First-principles data

1. hexagonal IrTi$_{6}$As$_{2}$ (space group No. 189): r2SCAN meta-GGA n(Ti 3d) per atom summed over filled states 3.0, normalized first moment of the occupied Ti 3d projected density of states about E$_{F}$ -1.70 eV, n(Ir 5d) per atom summed over filled states 7.9, normalized first moment of the occupied Ir 5d projected density of states about E$_{F}$ -3.71 eV, n(As 4s) per atom summed over filled states 1.6, normalized first moment of the occupied As 4s projected density of states about E$_{F}$ -11.96 eV
2. Cs2MnP4O12 (space group P21/c): r²SCAN+U shifted to the HSE06 gap refractive index n (λ → ∞) 1.59, optical permittivity ε$_{opt}$ 2.51, n(589 nm) 1.60, long-wavelength Δn 0.017, birefringence at 589 nm 0.018, reciprocal dispersive power 74
3. tetragonal PdCo$_{2}$ (space group No. 139): r2SCAN meta-GGA L* value 85, a* value 0.00, CIELAB yellow-blue coordinate b* 7, C* 7
4. hexagonal Co$_{6}$MoV (space group No. 187): r2SCAN meta-GGA ΔE$_{f}$ 0.05 eV per atom
5. monoclinic Ru$_{2}$Sc$_{3}$Y$_{2}$ (space group No. 12): r2SCAN meta-GGA principal component of the electric field gradient at the yttrium site 4.93 ×10²¹ V/m², asymmetry parameter η of the Y EFG tensor 0.18, principal component of the electric field gradient at the ruthenium site 5.50 ×10²¹ V/m², asymmetry parameter η of the Ru EFG tensor 0.18, magnitude of C$_{Q}$(Ru) 61.2 MHz, Ru NQR frequency ν$_{NQR}$ (highest line) 18.2 MHz
6. orthorhombic barium zinc oxysulfide (space group No. 63): r2SCAN meta-GGA electron DOS mass m$_{de}$ 0.51 m_0, effective density of states in the conduction band at 300 K 9.2e+18 cm^-3, CB1–CB2 separation 1.26 eV, valence-band hole effective mass 0.87 m_0, hole density-of-states effective mass 1.1 m_0, valence band effective density of states N$_{v}$ at 300 K 2.8e+19 cm^-3
7. Na3BiSc2Se6 (space group C2/m): r2SCAN meta-GGA principal component of the electric field gradient at the bismuth site -6.63 ×10²¹ V/m², asymmetry parameter η of the Bi EFG tensor 0.13, magnitude of C$_{Q}$(Bi) 67.6 MHz, Bi NQR frequency ν$_{NQR}$ (highest line) 11.3 MHz, principal component of the electric field gradient at the scandium site 0.099 ×10²¹ V/m², asymmetry parameter η of the Sc EFG tensor 0.70
8. triclinic GdNaP$_{2}$S$_{6}$ (space group No. 2): r²SCAN shifted to the HSE06 gap n (λ = 589 nm, E at 47° to b) 2.24, refractive index at 589 nm in a direction 38° from the a axis 2.33, n (λ = 589 nm, E at 36° to c) 2.46